First-principles data

PET-OMat-S (machine-learned potential) run on ordered Cd0.375Zn0.625S (P3m1, #156) finished: volume = 22.3 Å³ per atom
r2SCAN run on SnCSi6 (Pmm2, #25) finished: volume = 18.5 Å³ per atom